## gaseous Sb(N(CH3)2)2(NH2NH)
ωB97X-D3(BJ) results
dipole moment: 1.32 D

## bare β-Mo2N(001), ordered monolayer of the thiol C18H38S (R-SH → RS* + ½ H2, R = octadecyl), 5.54 molecules per nm², 1 per cell
rev-vdW-DF2 results
remark: not checked against measurements; r2SCAN+rVV10's magnetism here may be an artefact; the uncoated surface has a lower, rebuilt form
ΔE_rxn per molecule (vs uncoated surface + gas, negative if favourable): -3.39 eV
area-normalized reaction energy with respect to the uncoated substrate and the vapor (negative values favorable): -18.8 eV/nm²

## the reaction CH3CH2CH* → CH3CH2C* + H* on Al/Cu-terminated η2-CuAl(001) (axes b < c < a)
rev-vdW-DF2 results
transition-state C–H bond length for the bond being broken: 1.81 Å
TS imaginary mode frequency with a frozen slab (absolute value): 796 cm⁻¹
transition-state net Bader charge of the adsorbate: -1.52 e
ZPE(TS) − ZPE(reactant state): -0.14 eV

## HfZrO4 [Pc], Al on Hf's site next to W on Hf's site, polar orthorhombic phase, Hf and Zr in alternate (001) planes, charge -1, spin 1, about C1 symmetry, nucleus: Hf with 7 O at 2.05 to 2.26 Å, 3.54 Å from the atom with the most spin
HSE06 results
remark: hardly checked against measurements for such a metal; the isotropic part lacks core polarization
isotropic component of the ¹⁷⁷Hf hyperfine tensor: 3.77 MHz
dipolar ¹⁷⁷Hf hyperfine coupling constant T (A∥ = a_iso + 2T): 0.25 MHz

## wurtzite AlN [No. 186], magnesium replacing aluminum adjacent to magnesium replacing aluminum (MgAl–MgAl), charge -1, spin 1/2, about Cs symmetry, nucleus: Al with 4 N at 1.85 to 1.90 Å, 2.95 Å from the atom with the most spin
HSE06 results
remark: the isotropic part lacks core polarization
²⁷Al isotropic hyperfine coupling constant: 3.29 MHz
²⁷Al dipolar hyperfine coupling b (A_∥ = a_iso + 2b): 0.38 MHz

## amorphous indium gallium zinc oxide with an atomic ratio of In:Ga:Zn = 1:3:2, O atom (neighbours Ga at 1.87 Å (which has 4 O), Zn at 2.13 Å (5 O), Ga at 2.19 Å (5 O), In at 2.26 Å (6 O); 2.6 Å from the defect) at an O vacancy (charge +2; the missing O was bonded to 1 In and 2 Ga; nearest metals In at 2.2 Å, Ga at 2.4 Å, Ga at 2.8 Å, Ga at 2.9 Å and Zn at 3.0 Å)
LAK on r2SCAN geometries results
remark: such values missed their lab check; a learned potential made the glass
¹⁷O C_Q: -3.64 MHz
quadrupole asymmetry parameter η: 0.30

## gaseous AuCl(PH3), name: chloro(phosphine)gold
binary-encounter-Bethe (BEB) theory on G0W0 levels//ωB97X-D3(BJ) results
remark: not checked against measurements
maximum total EI cross section: 15.2 Å²
energy of the electron-impact ionisation cross-section maximum: 68 eV

## Au substituting for Cu at the Σ5 (310)[001] symmetric tilt grain boundary in fcc Cu, one Au atom per 0.20 nm² of boundary, pulled along its normal at 0 K with the lateral lattice held, 40-site bicrystal 3.6 Å across at its narrowest with boundaries 12 Å apart
r²SCAN results
remark: not checked against measurements; usually a few % past an instability
ideal strength in tension, taken as the highest normal stress: 17.0 GPa